Simulation summary

RPBE on r2SCAN geometries predicts that Ru migration by the vacancy mechanism in Ta4N3 (I4/mmm) (an ordered alloy, on Ta's site, paired with a vacancy of Ta) (remark: not checked against measurements) has a solute-vacancy binding energy (positive if they attract) of 0.37 eV.
transition-state theory on ωB97M-V//r2SCAN+rVV10 predicts that the ligand transfer F* + Hacac → acac* + HF, which hands acac to a top Al atom (originally bonded to 2 O and 2 F) on amorphous Al2O3 with 7.2 F per nm² (1.11 nm² cell) (remark: r2SCAN+rVV10 missed its lab check on barriers; a higher saddle may lie on the way; one patch of a glass that a learned potential made; the barrier may be largely the molecule's release from another site; the surface is metastable, as it has a lower form) has a log10 of the rate constant of crossing the barrier in s⁻¹ (from the adsorbed state, 150 °C) of -2.1, a log10 of the rate constant of crossing the barrier in s⁻¹ (from the adsorbed state, 250 °C) of 0.7 and a log10 of the rate constant of crossing the barrier in s⁻¹ (from the adsorbed state, 350 °C) of 2.6.
PBEsol (partly with r2SCAN force constants) + T-matrix and Boltzmann transport gives a Mg-on-Ga substitution in alpha-gallium nitride (defect charge -1, conc. 1E20 cm-3, w/o free-carrier scattering, directional avg.) (remark: the same calculation in r2SCAN missed its lab check on dopants that give free carriers; the defect's scattering is probably a little low) a lattice thermal conductivity at 200 K of 247 W/(m K), a lattice thermal conductivity at 400 K of 116 W/(m K) and a lattice thermal conductivity at 600 K of 77.0 W/(m K).
HSE06 hybrid DFT predicts that Cd$_{3}$Sc (P6$_{3}$/mmc) (at the r2SCAN equilibrium geometry) has a product ρλ of resistivity and mean free path (constant mean free path, along a) of 15.7 ×10⁻¹⁶ Ω m², a product ρλ of resistivity and mean free path (constant mean free path, along c) of 13.0 ×10⁻¹⁶ Ω m² and a product ρλ of resistivity and mean free path (constant mean free path, from the conductivity's mean over directions) of 14.7 ×10⁻¹⁶ Ω m².
ωB97M-V//ωB97X-D3(BJ) gives the gas-phase dissociation Al(C5Me5)⁺ → Al + C5Me5⁺ (remark: not checked against measurements) a dissociation energy at 0 K of 3.60 eV.
DD-r2SCAN predicts that a vanadium-on-Hf substitution in monoclinic hafnium oxide (P2$_{1}$/c) (total magnetization (μB): 1 for q = 0, 2 for q = -1) (remark: such values missed their lab check) has a vertical emission energy if radiative (electron capture at charge 0) of 2.68 eV and a vertical photoionization energy (electron release from charge -1) of 5.02 eV.
Measurements on NbSi2 (P6222) find a work function of 4.19 eV (298 K). RPBE//rev-vdW-DF2 predicts that the (11-20) surface of NbSi$_{2}$ (niobium disilicide) (P6$_{4}$22) (outer planes as cut: Si2/Nb2Si2/NbSi2/Si2 at depths of 0.0/0.1/1.3/2.4 Å) (remark: not checked against measurements) has a work function of 4.03 eV.
r2SCAN+rVV10 predicts that pseudomorphic iridium on rhodium (111) (2 ML coverage) (remark: the slab's magnetism may be an artefact) has a work function of 5.60 eV, a shortest distance from the first layer to substrate Rh of 2.68 Å, a Bader charge per atom of the first layer of 0.03 e, a magnitude of the top layer's Hirshfeld spin moment per atom of 0.00 μB and a top layer's d-band centre relative to the Fermi level of -2.44 eV.
ωB97M-V//ωB97X-D3(BJ) predicts that the gas-phase dissociative ionization e⁻ + InCl2(SMe) → InCl(SMe)⁺ + Cl + 2 e⁻ (remark: not checked against measurements) has a thermochemical threshold energy at 0 K of 11.18 eV.
ωB97M-V/C-PCM//B3LYP-D4 predicts that the aqueous oxidation of the Si-H bond of Si(GeH3)2(OH)-H (a cluster model of SiGe) by peracetic acid (3 further explicit waters, etchant at 1 mol/L, multistep oxidation) (remark: this method missed its lab check) has a Gibbs energy barrier at 25 °C (largest rise from the reactants or any minimum reached first) of 114.5 kJ/mol and a log10 of the Eyring rate per bond in s⁻¹ (25 °C, 1 mol/L of etchant) of -7.3.
r2SCAN+rVV10 predicts that the reaction P-O + NH3 → P-NH2 + H-O of one molecule with one P-O bond in phosphosilicate glass with one P to eight Si (modelled as Si32P4O74) (at one 1.58 Å bond picked for a low product, with the attacked P bonded to 4 O, and the leaving O to 1 P and 1 Si at an angle of 147° to the bond, in the product) (remark: the glass is a bond-switching model) has a Bader charge of the attacked P of 3.71 e, a Bader charge of the leaving O of -1.48 e, a Bader charge of the molecule's N of -1.59 e and a Bader charge of the transferred H of 0.66 e.
HSE06 on r2SCAN geometries predicts that a Zn atom (neighbours O at 1.87, 1.88 and 1.99 Å; nearest metal Ga at 2.98 Å; 1.96 Å from the defect) at an O vacancy (charge +1; the missing O was bonded to 1 Ga and 2 Zn; nearest metals Ga at 1.8 Å, Zn at 2.0 Å, Zn at 2.8 Å, Zn at 3.0 Å and Zn at 3.3 Å) in In-Ga-Zn oxide (amorphous, 2:1:1 metal atomic ratio) (remark: not checked against measurements; a learned potential made the glass; the isotropic part lacks core polarization; this form is never the stable one in HSE06) has an isotropic ⁶⁷Zn hyperfine coupling of 25.9 MHz, a principal ⁶⁷Zn hyperfine value (smallest in size) of 17.3 MHz, a principal ⁶⁷Zn hyperfine value (middle in size) of 22.9 MHz and a principal ⁶⁷Zn hyperfine value (largest in size) of 37.6 MHz.
LAK ΔSCF on r2SCAN geometries gives a Zn atom (neighbours O at 1.90, 1.94, 1.95 and 2.25 Å; nearest metal Ga at 3.06 Å; 2.4 Å from the defect) at interstitial H (charge +1; as a hydroxyl; nearest metals Zn at 2.4 Å, Zn at 2.4 Å, Ga at 2.7 Å, In at 2.9 Å and Zn at 3.4 Å) in amorphous InGaZnO4 of low density (4.75 g/cm³) (remark: not checked against measurements; a learned potential made the glass; without the cell's charged background, about 0.2 eV higher per unit of positive charge) a core-level Zn 2p binding-energy shift (relative to its element's mean in the defect-free film) of 0.21 eV.
LAK + defect scattering theory gives substitutional F (F_Ni) in the off-centre configuration in Ni$_{2}$Si (dinickel silicide) (Pnma) (Ni 4c site with nearest-neighbor Si at 2.29 Å) (remark: not checked against measurements) a residual resistivity in the dilute limit (averaged over directions) of 25.4 μΩ cm per at.%.
r2SCAN ΔSCF on HSE06 geometries predicts that an Al atom (bonded to 4 O at 1.73 to 1.78 Å; 4.8 Å from the defect's centre; 0.9 Å into the amorphous Al2O3 from the interface) at interstitial H (charge -1; 0.5 Å into the amorphous Al2O3 from the interface) in a stack of bilayer of a-Al$_{2}$O$_{3}$ on top of a-SiO$_{2}$ (remark: atoms' shifts narrowly missed their lab check; one small model of the interface; includes a wider rearrangement of the stack; the frozen core made Al's shifts 12% off in test molecules; not converged with the cell's size) has a core-level Al 2p binding-energy shift (relative to the mean line inside the amorphous Al2O3 without the defect) of -0.74 eV.
ωB97X-D3(BJ) predicts that the transition state for the protolysis reaction TaF$_{5}$ + CH$_{3}$CH(CH$_{3}$)OH → Ta(CH$_{3}$CH(CH$_{3}$)O)F$_{4}$ + HF in the gas phase (along the singlet reaction coordinate) has a Ta-F distance (breaking bond) of 2.24 Å, a Ta-F Mayer bond order (breaking bond) of 0.38, a H-O distance (breaking bond) of 1.38 Å, a H-O Mayer bond order (breaking bond) of 0.27, a Ta-O distance (forming bond) of 1.99 Å and a Ta-O Mayer bond order (forming bond) of 0.83.